HfTaMoSi6 (P2), +1.2% biaxial strain in the (100) plane | DFT (PBEsol) | DOS within ~0.2 eV of E_F 0.298 states/eV per atom | E_strain 5.778 meV atom⁻¹ | mean in-plane stress (negative in compression) 5.239 GPa
Co8 Pd1 Ru1 (P2/m), biaxially strained by -3% in the (010) plane | r2SCAN meta-GGA | DOS within ~0.2 eV of E_F 0.842 states/eV per atom | degree of spin polarisation around E_F -55.61 % | maximum local spin moment 1.992 Bohr magnetons